DFT results

Formula	Case	Method	Remark	C_Q(¹⁷O) [MHz]	Asymmetry parameter η of the electric field gradient tensor
underdense amorphous InGaZnO<sub>4</sub> of density 5.24 g/cm³	O atom (bonded to 1 In, 1 Ga and 1 Zn; 2.76 Å from the defect) at an O vacancy holding one H (charge +1; as H on metal; the missing O was bonded to 1 In, 2 Ga and 1 Zn; nearest metals Ga at 2.0 Å, Ga at 2.0 Å, Zn at 2.1 Å, In at 2.4 Å and Zn at 3.7 Å)	DFT (r2SCAN)	such values missed their lab check; a learned potential made the glass; the structure isn't a minimum in HSE06	-2.57	0.60